DFT results

When tetragonal Al8 Cu4 Zr1 (I4/mmm) is calculated with hybrid DFT (HSE06), the calculated energy gap is 0.00 eV.

When orthorhombic Co3 Ni1 Pd4 (Pmm2) (uniaxial [010] strain of +1%, laterally clamped) is calculated with HSE12s, the calculated energy gap is 0.00 eV.

We ran DFT-PBEsol on tetragonal Cu1 Ni1 O3 Se1 Sr2 (P4/nmm) and found that its calculated energy gap is 0.00 eV.

When rhombohedral As4 Ga3 In4 Sb3 (R3m) is calculated with hybrid DFT (HSE06), the calculated energy gap is 0.41 eV.

When Rb2Ag2HfS4 (C222) is calculated with evGW0@PBEsol, the calculated energy gap is 3.13 eV.

When unstrained Bi2 Se3 (tetradymite, R-3m) is measured, the band gap is 0.27 eV (298 K). When trigonal Bi2 Se3 (P31c) ((101̄0)-plane biaxial strain: +1%) is calculated with hybrid DFT (HSE06), the calculated energy gap is 1.39 eV.

When tetragonal Li5 Sc4 Zr1 (P4/mmm) is calculated with BEEF-vdW, the calculated energy gap is 0.00 eV.

We ran evGW0@r²SCAN on tetragonal Au1 La2 Li1 O2 Te2 (P4̄m2) (in the unit cell of LiLa₂AuO₂Se₂) and found that its calculated energy gap is 2.59 eV.

When trigonal Al3 Ni2 Ru1 (P3̄m1) ((112̄0)-plane biaxial strain: +1.5%) is calculated with hybrid DFT (HSE06), the calculated energy gap is 0.00 eV.

When BaNiO2 (Cmcm) (+2.4% biaxial strain in the (100) plane, other dimensions held) is calculated with hybrid DFT (HSE06), the calculated energy gap is 3.05 eV.

We ran evGW0@r²SCAN on rhombohedral F6 Ge1 K2 Mn1 (R3̄) ((0001)-plane biaxial strain: +2%) and found that its calculated energy gap is 5.59 eV.

We ran rev-vdW-DF2 on orthorhombic F3 P1 Te1 (Pmn2₁) (pressure: 8 GPa) and found that its calculated energy gap is 1.55 eV.

We ran mBEEF on cubic Al1 Nb6 Sb1 (Pm3̄) and found that its calculated energy gap is 0.00 eV.

When tetragonal Ag3 Al2 In1 Se6 (I4̄) (pressure: 4 GPa) is calculated with B3PW91, the calculated energy gap is 2.18 eV.

We ran OFR2 on trigonal Cd1 O6 S1 Ti1 (P3̄1c) and found that its calculated energy gap is 2.10 eV.

When monoclinic S4 Se2 Sn2 Ti1 (C2/m) is calculated with DFT-PBEsol, the calculated energy gap is 0.00 eV.

When monoclinic Al1 As6 In5 (Pm) is calculated with DFT (LDA), the calculated energy gap is 0.00 eV.

We ran hybrid DFT (HSE06) on Zn2Cd2S3Se (Pmm2) and found that its calculated energy gap is 2.29 eV.

We ran optB86b-vdW on tetragonal Na2 Nb1 O4 Tl1 (I4̄2m) ((110)-plane biaxial strain: +2%) and found that its calculated energy gap is 3.44 eV.

When hexagonal Ge1 Ni1 Ti1 (P6̄2m) (biaxially strained by +1.6% in the (101̄0) plane, cell otherwise fixed) is calculated with revTPSS, the calculated energy gap is 0.00 eV.

We ran hybrid DFT (HSE06) on orthorhombic O3 Si1 Zn1 (Amm2) and found that its calculated energy gap is 4.84 eV.

We ran DFT-PBEsol on tetragonal Ag1 Na2 O2 Tl1 (I4/mmm) and found that its calculated energy gap is 0.00 eV.

When trigonal As1 I1 Te1 (P3m1) is calculated with vdW-DF, the calculated energy gap is 1.00 eV.

When In2O3 (cubic, Ia-3) is measured, the band gap is 2.8 eV (direct). When In2O3 (C2/m) is calculated with GLLB-SC, the calculated energy gap is 2.16 eV.